compound; system; theory; remark; lg(k/s⁻¹) for passage over the barrier from the adsorbed state at 100 °C; lg(k/s⁻¹) for passage over the barrier from the adsorbed state at 200 °C; lg(k/s⁻¹) for passage over the barrier from the adsorbed state at 300 °C; lg(k/s⁻¹) for passage over the barrier from the adsorbed state at 400 °C
OH- and H-passivated Si(100)-2×1 with one of each per dimer, lined up on opposite sides of the dimer row; reaction O-H* + AlMe3 → O-AlMe2* + CH4 (first ligand exchange), periodic cell with a 1.18 nm² cross section; transition-state theory on r2SCAN+rVV10; this method missed its lab check on barriers; 6.6; 8.2; 9.3; 10.0